Relaxed structures from a DFT study of a free-standing 1.17 nm thick (10-10) film of Ru (P63/mmc); 10 atomic layers, both faces Ru-terminated and cut 0.78 Å above the next layer, with 8.7 F atoms/nm² adsorbed in an ordered layer on the top face

They can include metastable forms, forms that only their symmetry keeps from distorting, and reference structures, such as a clean host or a free molecule. Many lattices were held, and may come from another functional.

A film (1 F and 10 Ru atoms), relaxed in PBEsol:
11
Lattice="2.7087 0 0 0 4.2646 0 0 0 25.2" pbc="T T F"
Ru 1.407 1.055 7.658
Ru 0.052 3.184 8.316
Ru 0.052 1.051 9.855
Ru 1.405 3.186 10.621
Ru 1.402 1.049 12.189
Ru 0.047 3.181 12.95
Ru 0.044 1.062 14.521
Ru 1.397 3.163 15.307
Ru 1.396 0.997 16.774
Ru 0.041 3.248 17.572
F 0.036 2.659 19.333

A film (1 F and 10 Ru atoms), relaxed in PBEsol:
11
Lattice="2.7087 0 0 0 4.2646 0 0 0 25.2" pbc="T T F"
Ru 1.33 1.132 7.631
Ru 2.684 3.269 8.29
Ru 2.683 1.143 9.83
Ru 1.329 3.268 10.589
Ru 1.332 1.135 12.168
Ru 2.686 3.273 12.926
Ru 2.678 1.135 14.497
Ru 1.332 3.27 15.26
Ru 1.306 1.163 16.777
Ru 0.004 3.232 17.48
F 0.522 0.397 18.794

A film (1 F and 10 Ru atoms), relaxed in PBEsol:
11
Lattice="2.7087 0 0 0 4.2646 0 0 0 25.2" pbc="T T F"
Ru 1.359 1.23 7.624
Ru 0.004 3.362 8.279
Ru 0.004 1.23 9.818
Ru 1.359 3.362 10.59
Ru 1.359 1.23 12.151
Ru 0.004 3.362 12.911
Ru 0.004 1.23 14.495
Ru 1.359 3.362 15.27
Ru 1.359 1.23 16.728
Ru 0.004 3.362 17.573
F 1.359 3.362 19.127

A film (1 F and 10 Ru atoms, net moment 0.2 μB), relaxed in r2SCAN:
11
Lattice="2.7087 0 0 0 4.2646 0 0 0 25.2" pbc="T T F"
Ru 1.359 1.23 7.555
Ru 0.004 3.362 8.239
Ru 0.004 1.23 9.784
Ru 1.359 3.362 10.568
Ru 1.359 1.23 12.135
Ru 0.004 3.362 12.913
Ru 0.004 1.23 14.502
Ru 1.359 3.362 15.284
Ru 1.359 1.23 16.754
Ru 0.004 3.362 17.636
F 1.359 3.362 19.195

A film (1 F and 10 Ru atoms), relaxed in PBEsol:
11
Lattice="2.7087 0 0 0 4.2646 0 0 0 25.2" pbc="T T F"
Ru 1.359 1.219 7.561
Ru 0.005 3.354 8.219
Ru 0.005 1.222 9.758
Ru 1.359 3.352 10.525
Ru 1.359 1.222 12.092
Ru 0.005 3.353 12.854
Ru 0.005 1.207 14.426
Ru 1.359 3.369 15.211
Ru 1.359 1.269 16.678
Ru 0.005 3.284 17.48
F 0.005 3.83 19.253

A film (1 F and 10 Ru atoms, net moment 0.5 μB), relaxed in r2SCAN:
11
Lattice="2.7087 0 0 0 4.2646 0 0 0 25.2" pbc="T T F"
Ru 1.359 1.217 7.495
Ru 0.005 3.354 8.182
Ru 0.005 1.221 9.723
Ru 1.359 3.349 10.509
Ru 1.359 1.219 12.08
Ru 0.005 3.351 12.857
Ru 0.005 1.203 14.44
Ru 1.359 3.362 15.233
Ru 1.359 1.262 16.715
Ru 0.005 3.278 17.527
F 0.005 3.863 19.297
